Compound  Symmetry  Case  Functional  Remark  Result  expt.
AlF6Fe  P-31c  -  DD-RSH-CAM  -  calculated maximum gap around the Fermi energy 11.23 eV; calculated energy separation between the highest filled and lowest empty states 11.23 eV; largest local magnetic moment (spin contribution) 4.516 Bohr magnetons  -
Ag2Rb2Se2Te2Zr  C2  neutral selenium antisite on the silver site (Se_{Ag}) (site 2 of 2), supercell of 36 atoms  HSE06  -  calculated maximum gap around the Fermi energy 1.433 eV; calculated energy separation between the highest filled and lowest empty states 0.443 eV; net magnetic moment of the simulation cell (spin only) 1 Bohr magnetons; largest local magnetic moment (spin contribution) 0.155 Bohr magnetons  -
Pb8SSe6Te  Cmmm  chlorine replacing selenium (Cl_{Se}) (site 2 of 2), 1/12 substitution  MS-PBEl  -  calculated maximum gap around the Fermi energy 0.504 eV; calculated energy separation between the highest filled and lowest empty states 0.000 eV  -
HfO6Pb2Ti  Cm  -  rSCAN  -  calculated maximum gap around the Fermi energy 3.174 eV; calculated energy separation between the highest filled and lowest empty states 3.174 eV  -
Hf2LaNaO6  Imm2  neutral lanthanum antisite on the hafnium site (La_{Hf}), supercell of 30 atoms  PBE0  -  calculated maximum gap around the Fermi energy 3.557 eV; calculated energy separation between the highest filled and lowest empty states 2.626 eV; net magnetic moment of the simulation cell (spin only) 1 Bohr magnetons; largest local magnetic moment (spin contribution) 0.541 Bohr magnetons  -
Mg2Cd4Se3Te3  Cm  In substituting for Mg (next to 3 Se and 1 Te), 1 in 6  HSE06  -  calculated maximum gap around the Fermi energy 1.020 eV; calculated energy separation between the highest filled and lowest empty states 0.000 eV  -
BiCu2LaO2Se2  P4mm  iodine replacing selenium (I_{Se}) (site 2 of 2), 1/8 substitution  HSE06  -  calculated maximum gap around the Fermi energy 0.548 eV; calculated energy separation between the highest filled and lowest empty states 0.000 eV  -
double perovskite GaO6Sr2Ta  Fm-3m  phosphorus replacing oxygen (P_{O}), 1/18 substitution  HSE06  doubtful: the cell's symmetry or starting geometry may have kept it from a lower structure  calculated maximum gap around the Fermi energy 1.289 eV; calculated energy separation between the highest filled and lowest empty states 0.997 eV  -
c-Hf3N4  -  cobalt replacing hafnium (Co_{Hf}), 1/12 substitution  LDA  -  calculated maximum gap around the Fermi energy 0.202 eV; calculated energy separation between the highest filled and lowest empty states 0.000 eV  undoped Hf3N4 (cubic Th3P4 type, I-43d): band gap 1.8 eV (nearly direct; spectroscopy combined with theory, soft X-ray spectroscopy)
LaGaSe2  Pm  Te substituting for Se (next to 1 Ga), 8.33% Te  M08-HX  -  calculated maximum gap around the Fermi energy 2.925 eV; calculated energy separation between the highest filled and lowest empty states 2.925 eV  -
GeS4Se4Sn3  -  neutral sulfur antisite on the selenium site (S_{Se}) (site 3 of 4) in a sheet, supercell of 36 atoms  SCAN+rVV10  -  calculated maximum gap around the Fermi energy 0.830 eV; calculated energy separation between the highest filled and lowest empty states 0.830 eV  -
Ga3InSe4  -  aluminum replacing gallium (Al_{Ga}) (site 3 of 3) in a sheet, 1/12 substitution  HSE06  -  calculated maximum gap around the Fermi energy 2.614 eV; calculated energy separation between the highest filled and lowest empty states 2.614 eV  -